Computed values

| compound | symmetry | theory | bulk modulus [GPa] | expt. |
|---|---|---|---|---|
| NiCoSe$_{4}$ | No. 10 | PET-OMat-S (machine-learned potential) | 95 | - |
| TiW6 | C2/m | EAM (force field) | 259 | - |
| InAlO3 | Cm | MACE-MPA-0 (machine-learned potential) | 89 | - |
| In2GaSe3 | P1 | PBE+D3(BJ) | 28 | - |
| TaNb3N4 | Imm2 | PBEsol | 347 | - |
| ordered CaSe$_{0.75}$S$_{0.25}$ | No. 221 | PBEsol | 56 | - |
| TaNb3 | Fm-3m | PBE | 176 | - |
| In$_{5}$AlPNAs$_{3}$Sb | No. 1 | PET-MAD-S 1.6 (machine-learned potential) | 64 | - |
| Al2InGaTe3Se | Immm, #71 | SevenNet-l3i5 (machine-learned potential) | 41 | - |
| Zn$_{5}$CdTeS$_{2}$Se$_{3}$ | No. 8 | PET-OMAD-S (machine-learned potential) | 61 | - |
| Cu$_{2}$ScY | No. 123 | PET-MAD-S 1.6 (machine-learned potential) | 76 | - |
| ordered Sn$_{0.5}$Ge$_{0.25}$Si$_{0.25}$ | No. 156 | PET-OMat-S (machine-learned potential) | 44 | - |
| ordered Al$_{0.75}$Ga$_{0.25}$As | No. 215 | GFN1-xTB (tight binding) | 65 | - |
| Al$_{2}$CTe | No. 160 | PET-MAD-S 1.6 (machine-learned potential) | 74 | - |
| CdNa$_{6}$Cl$_{8}$ | No. 225 | PBE | 20 | - |
| SnGe$_{2}$SeTe$_{2}$ | No. 8 | PBEsol | 42 | - |
| BPS$_{2}$O$_{2}$ | No. 5 | LDA | 58 | - |
| InScYN$_{3}$ | No. 107 | PET-MAD-S 1.6+D3(BJ) (machine-learned potential) | 179 | - |
| Ca$_{2}$SrBaF$_{8}$ | No. 10 | PBE | 75 | - |
| ordered Si$_{0.5}$Ge$_{0.5}$ | No. 225 | PBE | 83 | - |
| MnW$_{3}$ | No. 166 | MACE-MPA-0 (machine-learned potential) | 277 | - |
| Sn$_{3}$HfC$_{4}$ | No. 215 | PBE | 129 | - |
| In$_{2}$AgKSe$_{4}$ | No. 82 | PBE | 29 | - |
| CdSe | No. 129 | PBE+D3(BJ) | 33 | CdSe (P63mc): bulk modulus = 54 GPa (polycrystal, 298 K) |